Compound; Symmetry; Case; Method; Remark; Result
Ba3Ti2PbO9; P-3m1; N substituting for O (next to 2 Ti), 1 in 18; PBEsol; -; "lattice parameter a 5.753 angstrom; c-axis length 7.077 angstrom; average of the 2 shortest interatomic distances from the doping site 2.030 angstrom; lattice volume change on a per-atom basis 0.656 %"
In4S3Se3; Cm; chlorine-for-selenium substitution (site 2 of 3), 1 in 9; r2SCAN; -; "lattice parameter a 13.47 angstrom; cell parameter along the b axis 4.122 angstrom; c-axis length 11.47 angstrom; average of the 3 shortest interatomic distances from the doping site 2.712 angstrom; lattice volume change on a per-atom basis 1.608 %"
Hf3Pt2PdZnIn2; Cm; -; r2SCAN; -; "lattice parameter a 7.437 angstrom; cell parameter along the b axis 12.95 angstrom; c-axis length 3.434 angstrom"
Ga4NPAs2; Pmm2; Sb substituting for N, 1 in 4; r2SCAN; -; "lattice parameter a 3.834 angstrom; cell parameter along the b axis 7.677 angstrom; c-axis length 5.400 angstrom; average of the 4 shortest interatomic distances from the doping site 2.601 angstrom; lattice volume change on a per-atom basis 5.414 %"
NiTeO4; Imma; -; r2SCAN; not the ground state; "lattice parameter a 5.979 angstrom; cell parameter along the b axis 6.093 angstrom; c-axis length 8.562 angstrom"
α-Si3N4; P31c; Li substituting for Si (site 1 of 2), 1 in 24; HSE06; -; "lattice parameter a 7.759 angstrom; c-axis length 5.645 angstrom; average of the 4 shortest interatomic distances from the doping site 1.921 angstrom; lattice volume change on a per-atom basis 1.149 %"
Mo3Al8; C2/m; Ti substituting for Mo (12-fold site), 1 in 9; r2SCAN; -; "lattice parameter a 9.205 angstrom; cell parameter along the b axis 3.654 angstrom; c-axis length 9.987 angstrom; average of the 12 shortest interatomic distances from the doping site 2.769 angstrom; lattice volume change on a per-atom basis 0.400 %"
ScNi9In2; C2/m; Pb substituting for In, 1 in 6; r2SCAN; -; "lattice parameter a 8.336 angstrom; cell parameter along the b axis 4.814 angstrom; c-axis length 8.309 angstrom; average of the 16 shortest interatomic distances from the doping site 2.932 angstrom; lattice volume change on a per-atom basis 0.861 %"
LaW2Si2C; P4/mmm; aluminum-for-silicon substitution, 1 in 8; r2SCAN; -; "lattice parameter a 4.231 angstrom; c-axis length 5.537 angstrom; average of the 5 shortest interatomic distances from the doping site 2.630 angstrom; lattice volume change on a per-atom basis 0.920 %"
K2NaBP2; C2/m; barium-for-potassium substitution (6-fold site), 1 in 12; r2SCAN; -; "lattice parameter a 12.49 angstrom; cell parameter along the b axis 4.966 angstrom; c-axis length 12.13 angstrom; average of the 6 shortest interatomic distances from the doping site 3.287 angstrom; lattice volume change on a per-atom basis -0.017 %"
Sc4SnBiN2; P-6m2; -; r2SCAN; -; "lattice parameter a 3.340 angstrom; c-axis length 14.35 angstrom"
K2TiWN4; I-4; -; r2SCAN; -; "lattice parameter a 5.750 angstrom; c-axis length 8.403 angstrom"
In2GaTeSe2; P3m1; -; r2SCAN+D3(BJ); -; "lattice parameter a 4.037 angstrom; c-axis length 25.32 angstrom"
Ca2MgCu2; P-3m1; -; r2SCAN; -; "lattice parameter a 4.376 angstrom; c-axis length 7.937 angstrom"
LaSb2O4Cl; P4/mmm; -; HSE06; -; "lattice parameter a 3.842 angstrom; c-axis length 8.969 angstrom; density ρ 6.043 g cm⁻³; mean nearest-neighbour distance 2.352 angstrom; average distance d_avg from Cl to the 20 nearest atoms 3.505 angstrom"
Ca2NiAgC; P4/mmm; lithium-for-nickel substitution, 25% Li; r2SCAN; -; "lattice parameter a 5.131 angstrom; c-axis length 3.717 angstrom; average of the 2 shortest interatomic distances from the doping site 2.048 angstrom; lattice volume change on a per-atom basis 2.532 %"